Calculations on the gas-phase dissociation GaCl3(SMe2) → GaCl3 + Me2S with B2GP-PLYP-D3(BJ)//ωB97X-D3(BJ) (remark: not checked against measurements) yield a bond dissociation energy (BDE) at 0 K of 1.24 eV.

With B2GP-PLYP-D3(BJ)//ωB97X-D3(BJ), we obtain for the gas-phase dissociation Si(vinyl)F3 → SiF3 + C2H3 (remark: not checked against measurements) a bond dissociation energy (BDE) at 0 K of 4.59 eV.

Calculations on the gas-phase dissociation Ta(NtBu)Br2 → TaBr2 + NtBu with PBE0-D3(BJ)//ωB97X-D3(BJ) (remark: not checked against measurements; a ground state's spin is unsure) yield a bond dissociation energy (BDE) at 0 K of 6.07 eV.

Calculations on the gas-phase bond fission of SeOCl₂ yielding SeCl₂ + O with PBE0-D3(BJ)//ωB97X-D3(BJ) (remark: not checked against measurements) yield a bond dissociation energy (BDE) at 0 K of 3.65 eV.

With r2SCAN-D4//ωB97X-D3(BJ), we obtain for the gas-phase dissociation AsH2(SMe) → AsH2 + SMe (remark: not checked against measurements) a bond dissociation energy (BDE) at 0 K of 2.37 eV.

With ωB97M-V//ωB97X-D3(BJ), we obtain for the gas-phase dissociation ZrF2(OH)2 → ZrF(OH)2 + F (remark: not checked against measurements) a bond dissociation energy (BDE) at 0 K of 6.70 eV.

Calculations on the gas-phase dissociation IrCp(CO)(OH2) → IrCp(OH2) + CO with B2GP-PLYP-D3(BJ)//ωB97X-D3(BJ) (remark: not checked against measurements; a ground state's spin is unsure) yield a bond dissociation energy (BDE) at 0 K of 3.17 eV.

With ωB97M-V//ωB97X-D3(BJ), we obtain for the gas-phase dissociation Pt(CO)2(SMe2) → Pt(CO)2 + Me2S (remark: not checked against measurements) a bond dissociation energy (BDE) at 0 K of 0.73 eV.

With CCSD(T)//ωB97X-D3(BJ), we obtain for the gas-phase bond fission of SiHFI₂ yielding SiHI₂ + F (remark: not checked against measurements) a bond dissociation energy (BDE) at 0 K of 6.33 eV.

With r2SCAN-D4//ωB97X-D3(BJ), we obtain for the gas-phase bond fission of CF₃CH₂I yielding CF₃CHI + H (parent molecule: 1,1,1-trifluoro-2-iodoethane) (remark: not checked against measurements) a bond dissociation energy (BDE) at 0 K of 4.02 eV.

With ωB97M-V//ωB97X-D3(BJ), we obtain for the gas-phase bond fission of SiCl(OH) yielding Si(OH) + Cl (remark: not checked against measurements) a bond dissociation energy (BDE) at 0 K of 4.74 eV.

Calculations on the gas-phase dissociation CrO2Me2 → Cr(O)Me2 + O with CCSD(T)//ωB97X-D3(BJ) (remark: not checked against measurements; some of this molecule's thresholds have a large triples correction) yield a bond dissociation energy (BDE) at 0 K of 5.57 eV.

Calculations on the gas-phase dissociation SnOCl → SnCl + O with B2GP-PLYP-D3(BJ)//ωB97X-D3(BJ) (remark: not checked against measurements) yield a bond dissociation energy (BDE) at 0 K of 3.29 eV.

Calculations on the gas-phase dissociation SiMeI2 → SiMeI + I with PBE0-D3(BJ)//ωB97X-D3(BJ) (remark: not checked against measurements) yield a bond dissociation energy (BDE) at 0 K of 2.17 eV.

With CCSD(T)//ωB97X-D3(BJ), we obtain for the gas-phase dissociation AlH2(OiPr) → AlH(OiPr) + H (remark: not checked against measurements) a bond dissociation energy (BDE) at 0 K of 3.60 eV.

With B2GP-PLYP-D3(BJ)//ωB97X-D3(BJ), we obtain for the gas-phase dissociation AlCl2(hfac) → AlCl2 + hfac (hfac: hexafluoroacetylacetonato) (remark: not checked against measurements) a bond dissociation energy (BDE) at 0 K of 6.07 eV.

Calculations on the gas-phase dissociation GeH3(OMe) → GeH2(OMe) + H with r2SCAN-D4//ωB97X-D3(BJ) (remark: not checked against measurements) yield a bond dissociation energy (BDE) at 0 K of 3.37 eV.

Calculations on the gas-phase dissociation MoCl5(SMe) → MoCl4(SMe) + Cl with r2SCAN-D4//ωB97X-D3(BJ) (remark: not checked against measurements) yield a bond dissociation energy (BDE) at 0 K of 1.24 eV.

Calculations on the gas-phase dissociation Mo(NtBu)2(NH2) → Mo(NtBu)(NH2) + NtBu with r2SCAN-D4//ωB97X-D3(BJ) (remark: not checked against measurements) yield a bond dissociation energy (BDE) at 0 K of 4.71 eV.

Calculations on vapor-phase BH(OH) splitting into neutral BH and OH fragments with PBE0-D3(BJ)//ωB97X-D3(BJ) (remark: not checked against measurements) yield a bond dissociation energy (BDE) at 0 K of 5.82 eV.

With B2GP-PLYP-D3(BJ)//ωB97X-D3(BJ), we obtain for the gas-phase dissociation Mo(NtBu)(NH2) → Mo(NtBu) + NH2 (remark: not checked against measurements; a ground state's spin is unsure; spin-contaminated) a bond dissociation energy (BDE) at 0 K of 4.06 eV.

Calculations on the gas-phase bond fission of RuH₂(CO)₄ yielding RuH(CO)₄ + H with B2GP-PLYP-D3(BJ)//ωB97X-D3(BJ) (remark: not checked against measurements) yield a bond dissociation energy (BDE) at 0 K of 2.99 eV.

With CCSD(T)//ωB97X-D3(BJ), we obtain for the gas-phase dissociation HfMe → Hf + CH3 (remark: not checked against measurements; an atom's spin-orbit lowering may be too small) a bond dissociation energy (BDE) at 0 K of 2.97 eV.

With ωB97M-V//ωB97X-D3(BJ), we obtain for the gas-phase dissociation SiHFBr2 → SiHFBr + Br (remark: not checked against measurements) a bond dissociation energy (BDE) at 0 K of 4.04 eV.

Calculations on the gas-phase dissociation Fe(CO)4 → Fe(CO)3 + CO with B2GP-PLYP-D3(BJ)//ωB97X-D3(BJ) (remark: not checked against measurements; a ground state's spin is unsure; spin-contaminated) yield a bond dissociation energy (BDE) at 0 K of 1.65 eV.

With ωB97M-V//ωB97X-D3(BJ), we obtain for the gas-phase dissociation Zn(CH2SiMe3)Cl → ZnCl + CH2SiMe3 (remark: not checked against measurements) a bond dissociation energy (BDE) at 0 K of 3.26 eV.

With B2GP-PLYP-D3(BJ)//ωB97X-D3(BJ), we obtain for the gas-phase dissociation AlH(SiMe3) → AlH + SiMe3 (remark: not checked against measurements) a bond dissociation energy (BDE) at 0 K of 1.54 eV.

With r2SCAN-D4//ωB97X-D3(BJ), we obtain for the gas-phase dissociation SiMe3(nPr) → SiMe2(nPr) + CH3 (remark: not checked against measurements) a bond dissociation energy (BDE) at 0 K of 3.63 eV.

Calculations on vapor-phase BH(NH₃) splitting into neutral BH and NH₃ fragments with PBE0-D3(BJ)//ωB97X-D3(BJ) (remark: not checked against measurements; a ground state's spin is unsure) yield a bond dissociation energy (BDE) at 0 K of 0.86 eV.

Calculations on the gas-phase dissociation WO2Et2 → WO2Et + C2H5 with ωB97M-V//ωB97X-D3(BJ) (remark: not checked against measurements) yield a bond dissociation energy (BDE) at 0 K of 3.19 eV.

With PBE0-D3(BJ)//ωB97X-D3(BJ), we obtain for the gas-phase dissociation isoprene → CH3C(CH2)CCH2 + H (parent molecule: 2-methyl-1,3-butadiene) (remark: not checked against measurements) a bond dissociation energy (BDE) at 0 K of 4.07 eV.

With B2GP-PLYP-D3(BJ)//ωB97X-D3(BJ), we obtain for the gas-phase bond fission of CFI yielding CF + I (remark: not checked against measurements) a bond dissociation energy (BDE) at 0 K of 1.84 eV.